Simulation summary

Formula, Symmetry, Functional, E_form [eV per atom]
monoclinic Ag2HgSiTeS3, #8, r2SCAN+rVV10, -0.3